Computed values

Ti<sub>4</sub>CAs<sub>3</sub> [P6<sub>3</sub>/mmc] was studied in r²SCAN, where its shear modulus equals 89 GPa and its Young's modulus equals 222 GPa.

FeRu3Si4 [R3] was studied in r²SCAN, where its shear modulus equals 121 GPa and its Young's modulus equals 306 GPa.

PtVF<sub>8</sub> [Pmna] was studied in r2SCAN+U+rVV10, where its shear modulus equals 26 GPa and its Young's modulus equals 64 GPa.

CuAlSi<sub>2</sub>As<sub>4</sub> [I-4] was studied in r²SCAN, where its shear modulus equals 50 GPa and its Young's modulus equals 125 GPa.

NaCl-type zirconium monosulfide was studied in r²SCAN, where its shear modulus equals 56 GPa and its Young's modulus equals 148 GPa.

Within r²SCAN, Mn<sub>3</sub>GaO<sub>6</sub> [Ia-3] is found to have a shear modulus of 87 GPa and a Young's modulus of 226 GPa.

MoO<sub>2</sub> (molybdenum dioxide) [I4<sub>1</sub>/a] was studied in r²SCAN, where its shear modulus equals 131 GPa and its Young's modulus equals 341 GPa.

MgBeS<sub>2</sub> [I-42d] was studied in r2SCAN+rVV10, where its shear modulus equals 36 GPa and its Young's modulus equals 92 GPa.